{"compound": "(101)-oriented alpha-cristobalite SiO2 with 4.9 Q3 Si-OH surface sites per nm²", "system": "band of the torsion of SeH bonded to Hf (one mode per cell) at the reacting site after the step O-HfCl3* + H2Se → O-HfCl2(SeH)* + HCl (earlier: HfCl4 binds at O-H and loses Cl as HCl), cell area 1.6 nm²", "method": "GGA-PBEsol", "remark": "not checked against measurements; the product may have lower forms; less sure, as it couples to atoms that were held; rough, from few k-points", "IR intensity per cell summed over both in-plane directions [km/mol]": 5.3}
{"compound": "Si(100)-(2×1), with one H on each dimer atom", "system": "band of the C-C stretch of CH2 bonded to C and Si (mixed with the C-C stretch of CH3 bonded to C; rock of CH3 bonded to C; the lower in wavenumber of 2 such; one mode per cell) at the reacting site after the step Si-H* + Si(nPr)Cl3 → Si-Si(nPr)Cl2* + HCl, 1.2 nm² cell", "method": "GGA-PBEsol", "remark": "not checked against measurements; the product may have lower forms", "infrared band strength per cell for out-of-plane polarisation [km/mol]": 0.5}